single Fe adatom on one-layer MoS2
functional: r²SCAN+rVV10
nearest-neighbor S distance at the lowest-energy site: 2.14 Å
z_ad − z_top(clean) at the lowest-energy site: 1.00 Å
Bader charge at the lowest-energy site: 0.72 e
abs(m_s) of the adatom from Hirshfeld partitioning, lowest-energy adsorption site: 2.39 μ_B